Simulation summary

PBE+D3(BJ) gives VAsF (P3m1) a N(E) within ~0.2 eV of E_F of 0.614 states/eV per atom. LDA predicts that La2Al3Pb (Pmm2) has a N(E) within ~0.2 eV of E_F of 0.429 states/eV per atom. TPSS gives LiFeP (P4/nmm) (uniaxial strain ∥ [110]: +1.5%) a N(E) within ~0.2 eV of E_F of 0.502 states/eV per atom. r²SCAN predicts that TaWMoC3 (P3m1) has a N(E) within ~0.2 eV of E_F of 0.419 states/eV per atom. LAK gives MnRuAs (P-62m) (under biaxial strain of -1.5% in the (0001) plane) a N(E) within ~0.2 eV of E_F of 0.238 states/eV per atom, a degree of spin polarisation around E_F of -36.32 %, a maximum local spin moment of 3.985 μ_B, a total energy per atom referenced to zero strain of 6.064 meV per atom and an average of the two in-plane principal stresses (tension taken as positive) of -4.385 GPa. PBEsol predicts that SnTe (P63/mmc) (NiAs-type input structure) has a N(E) within ~0.2 eV of E_F of 0.199 states/eV per atom, an average Fermi velocity of 6.666 10⁵ m/s and a total energy with respect to the NaCl-type structure of 57.43 meV per atom. rev-vdW-DF2 gives CuSn3O4 (P4mm) (at p = 1.5 GPa) a N(E) within ~0.2 eV of E_F of 0.216 states/eV per atom. revPBE gives MgCNi3 (Pm-3m) a N(E) within ~0.2 eV of E_F of 0.887 states/eV per atom.